Calculated properties

Formula & Space group & Method & Remark & Result \\
\hline
ZrLaTe$_3$ & C2/m, monoclinic & r²SCAN+rVV10 & metallic, and in good metals electrons carry most of the heat & bulk over shear modulus 1.68; longitudinal sound speed 3.65 km/s; transverse sound speed 2.10 km/s; mean sound speed 2.34 km/s; Debye temperature 221 K; minimum lattice thermal conductivity 0.44 W/(m K) \\
BaCaAs2 & P-62m & r²SCAN+rVV10 & - & hole mass (in the ab plane) 0.92 m_e; hole mass (along c) 0.51 m_e \\
Ba3CaCuSi6O17 & Ama2 & DFT-HSE06 & - & sizes of the largest moments within atomic spheres (Cu) 0.76 μB \\
La3Au2Ga3 & Cmcm & DFT-r2SCAN & - & electrons per atom (filled shells, Ga 4s) 1.2; band centre from the Fermi level (filled shells, Ga 4s) -6.13 eV; electrons per atom (filled shells, Ga 4p) 2.3; band centre from the Fermi level (filled shells, Ga 4p) -1.86 eV \\